[rev-vdW-DF2] TiNbAu (P4/nmm): net magnetic moment μ = 0.00 μB/atom
[DFT-r2SCAN] Sr2Ho3Ir4Ge10 (P4/mbm) (remark: 4f moments left out): net magnetic moment μ = 0.00 μB/atom
[DFT-r2SCAN] MgSc3ZrN5 (Cm): net magnetic moment μ = 0.00 μB/atom
[HSEsol] W8Sb16O47S (P1): net magnetic moment μ = 0.00 μB/atom
[DFT-r2SCAN] phenakite-type Be2GeO4: net magnetic moment μ = 0.00 μB/atom
[DFT-PBEsol] Co16CP15 (Cm): net magnetic moment μ = 0.00 μB/atom
[DFT-r2SCAN] Ra4Te3 (R-3m): net magnetic moment μ = 0.00 μB/atom
[DFT-HSE06] CeMgV2O8 (C2/m): net magnetic moment μ = 0.00 μB/atom
[r2SCAN+rVV10] GeNb7S16 (P-1) (remark: the magnetic order is undecided): net magnetic moment μ = 0.00 μB/atom
[rev-vdW-DF2] Ga2OSe2 (R-3m): net magnetic moment μ = 0.00 μB/atom
[DFT-r2SCAN] rocksalt BeO: net magnetic moment μ = 0.00 μB/atom
[DFT-HSE06] AlCrV2O6 (R3): net magnetic moment μ = 0.00 μB/atom
[DFT-r2SCAN] TiB2O5 (P2_1/c): net magnetic moment μ = 0.00 μB/atom
[DFT-r2SCAN] ordered Hf0.75Zr0.25O2 (I-42m): net magnetic moment μ = 0.00 μB/atom
[DFT-r2SCAN] SrLa2W2ReN9 (P-1): net magnetic moment μ = 0.00 μB/atom
[DFT-r2SCAN] Ni3Al3Si4 (Im-3m): net magnetic moment μ = 0.00 μB/atom
[r2SCAN+U] MoTeO6 (P321): net magnetic moment μ = 0.00 μB/atom
[r2SCAN+U+rVV10] NiMo3F20 (P-1) (remark: the magnetic order is undecided): net magnetic moment μ = 0.08 μB/atom
[DFT-r2SCAN] Mg5Mo6O15 (I-4m2) (remark: the magnetic order is undecided): net magnetic moment μ = 0.07 μB/atom
[DFT-r2SCAN] Fe19As10 (P4): net magnetic moment μ = 1.81 μB/atom
[DFT-r2SCAN] Na3BN2 (P2_1/c): net magnetic moment μ = 0.00 μB/atom
[DFT-HSE06] Lu2Si2O7 (P4_12_12): net magnetic moment μ = 0.00 μB/atom
[r2SCAN+U] Li2NiCoO4 (P-1): net magnetic moment μ = 0.00 μB/atom
[r2SCAN+rVV10] Ni4GaGeSi2 (Pm): net magnetic moment μ = 0.00 μB/atom